Simulation summary

According to transition-state theory on r²SCAN+rVV10 (no better than guessing on published processes), the initial uptake of bis(cyclopentadienyl)dimethylhafnium after the inhibitor bis(dimethylamino)dimethylsilane (100 Pa; a full layer wherever it stays) on pristine W(110) compared with an amorphous Si3N4 surface carrying 4.3 NH2 and 4.3 NH groups per nm² (precursor gas at 10 Pa) (remark: this method missed its lab check on sticking probabilities; first steps on ideal surfaces, not a film's selectivity; one patch of a glass that a learned potential made; the limits are for a further step that takes 1 s or no time; the slab has a lower form; this approach missed its lab check on selectivity; uptake on W(110) is rough) has a lower limit of log10 of the uptake rate on W(110) over that on Si3N4 (150 °C) of -20.4, a lower limit of log10 of the uptake rate on W(110) over that on Si3N4 (250 °C) of -19.0, a lower limit of log10 of the uptake rate on W(110) over that on Si3N4 (350 °C) of -18.1, a upper limit of log10 of the uptake rate on W(110) over that on Si3N4 (150 °C) of -14.1, a upper limit of log10 of the uptake rate on W(110) over that on Si3N4 (250 °C) of -11.6 and a upper limit of log10 of the uptake rate on W(110) over that on Si3N4 (350 °C) of -9.8.